Within r2SCAN-D4//ωB97X-D3(BJ), gaseous Ni(OH)(iPr-amd) (name: (N,N'-diisopropylacetamidinato)(hydroxo)nickel) (remark: the singlet is spin-contaminated, so the true gap may differ much) is found to have a singlet energy relative to the triplet (without ZPE) of 0.30 eV.
Within r2SCAN-D4//ωB97X-D3(BJ), gaseous Co(NH2)(cod) (name: amido(1,5-cyclooctadiene)cobalt) (remark: the singlet is spin-contaminated, so the true gap may differ much) is found to have a singlet energy relative to the triplet (without ZPE) of 0.21 eV.
gaseous V(NHMe)4⁻ (triplet, anion of: tetrakis(methylamido)vanadium) was studied in r2SCAN-D4//ωB97X-D3(BJ) (remark: the singlet is spin-contaminated, so the true gap is probably about twice this), where its singlet energy relative to the triplet (without ZPE) equals 0.39 eV.